Calculated properties

Q: What does LAK ΔSCF on r2SCAN geometries give for an In atom (neighbours O at 2.10, 2.11, 2.15, 2.27 and 2.34 Å; H at 1.89 Å; nearest metal Zn at 2.93 Å; 1.89 Å from the defect) at interstitial H (charge -1; as H on metal; nearest metals In at 1.9 Å, In at 1.9 Å, In at 2.4 Å, Zn at 2.7 Å and In at 3.0 Å) in amorphous In-Ga-Zn-O (In:Ga:Zn = 10:1:1) (remark: not checked against measurements; a learned potential made the glass; usually not the lowest form at this charge; without the cell's charged background, about 0.2 eV higher per unit of positive charge)?
A: The In 3d core-level shift (CLS) from the mean In binding energy in the pristine film is -0.43 eV.

Task: estimate the vdW-DF2 result for WCl6 adsorbed on bare Co(0001) (coverage 1.19 per nm², intact) (remark: partly dissociated, with a bond stretched by over 18%; at best metastable, as a reacted form is lower in r2SCAN+rVV10).
Answer: minimum Cl-Co distance between adsorbate Cl and surface Co 2.48 angstrom

Task: estimate the r2SCAN-D4//ωB97X-D3(BJ) result for the gas-phase DEA channel GaF3(CO) + e⁻ → GaF2(CO)⁻ (as loosely bound fragments) + F (remark: not checked against measurements).
Answer: thermochemical onset at 0 K 2.64 eV

Task: estimate the r2SCAN+rVV10 result for the removal of one surface atom as GeBr(g) on initially bare Si0.5Ge0.5(100), with buckled dimers (p(2×2)), after adsorbing 4.9 Br per nm² (1.23 nm² cell) (remark: not checked against measurements; an upper bound; one random arrangement of the alloy).
Answer: energy required for removal at the least strongly held site found, any ligands being taken from the surface 4.93 eV

Task: estimate the DD-PBE0 on HSE06 geometries result for the vacancy–F complex (VGa–FN) in hexagonal gallium nitride (charge +2, spin 3/2, about Cs symmetry, nucleus: F with 3 Ga at 2.09 to 2.14 Å, part of the defect, 3.56 Å from the atom with the most spin) (remark: a state with opposed spins is lower; the ground state is unsure).
Answer: ¹⁹F isotropic hfc constant -0.11 MHz, ¹⁹F axial hyperfine parameter (A∥ − a_iso)/2 2.28 MHz and ∫(ρ↑ − ρ↓) dV over the atom's Voronoi cell 0.007 electrons

Task: estimate the RPBE//rev-vdW-DF2 result for SiI2 on Si-terminated Mo3Si(110) (remark: the same calculation in rev-vdW-DF2 missed its lab check on binding energies; some starts fell apart, so it may be short-lived).
Answer: harmonic free energy of adsorption at 10 Pa and 200 °C -0.47 eV, harmonic free energy of adsorption at 10 Pa and 300 °C -0.21 eV and harmonic free energy of adsorption at 10 Pa and 400 °C 0.05 eV

Q: What does DFT (r2SCAN) give for the H–Be complex (H_{i}–Be_{Ga}) in zinc-blende gallium arsenide (charge 0, C3v symmetry, local vibrational mode: the highest of 4, mainly a stretch of As-H)?
A: The KE(defect H)/KE(mode) is 0.99 and the vibration angle of the defect's H atom from a ⟨111⟩ direction is 0 °.

Q: What does r2SCAN ΔSCF on r2SCAN+rVV10 geometries give for a surface Ru atom (bonded to 9 Ru, and to N of the adsorbate; 1.1 Å below the adsorbate-free surface's top heavy atom; one of 2 alike) beside intact adsorbed Sn(NMe2)4 on Ru(0001)-(2×2) with 0.25 ML of O in hcp sites (coverage 0.99 per nm²) (remark: its lab check passed, but had no case like this; at best metastable, as a reacted form is lower; a bond of the surface opens)?
A: The Ru 3d5/2 XPS peak position on a Fermi-referenced binding-energy scale calibrated with one measured line is 279.79 eV, the Ru 3d5/2 chemical shift referenced to the substrate's own Ru 3d5/2 line is -0.21 eV, the initial-state Ru 3d5/2 chemical shift referenced to the substrate signal is -0.15 eV and the Ru 3d5/2 core-level shift from the substrate line (final-state part only) is -0.06 eV.